Simulation summary

DFT-HSE06 gives the (11-20) face of PtCo2Te6 in P-31m, #162 (13.4 Å thick) an E_vac − E_F of 5.36 eV.

optB88-vdW predicts that a neutral Sn-on-Ti antisite in SnTi3H in Pm-3m, #221 (cell size N_atoms = 35) has a DOS within ~0.4 eV of E_F of 0.931 states/eV per atom.

HISS predicts that Ti3Hf5C2N4 in P1, #1 has a calculated E_g of 0.00 eV.

OFR2 gives substitutional Cd on the Al site (site 2 of 2) in Al3NiTi12 in P4/mmm, #123 (substitution level 1/6) (remark: doubtful: it includes the strain energy of another functional's geometry) a substitution energy E_sub of 1.18 eV.

BEEF-vdW gives the (110) surface of Cs4CrTe4 in I-42m (10.6 Å film) (remark: doubtful: it includes the strain energy of another functional's geometry) a surface energy σ of 0.24 J m-2.

DFT-PBEsol predicts that substitutional Bi on the Pt site in L12 Pt3Co (substitution level 1/24) has a cell length a of 3.855 angstrom, an average bond length at the dopant site (12 nearest neighbors) of 2.789 angstrom and a volumetric strain based on volume per atom of 1.947 %.

r²SCAN+SOC gives substitutional Ta on the Hf site in full-Heusler SnNi2Hf in Fm-3m, #225 (substitution level 1/8) (remark: doubtful) a substitution energy E_sub of 1.08 eV.

PBEsol+DMFT gives substitutional Mn on the Cu site in Cu2MgBa2 in P4/mbm, #127 (doped with 12.5% manganese) a max. long-lived d moment (PM state) of 3.759 μ_B and a largest equal-time local magnetic moment of any d shell of 3.807 μ_B.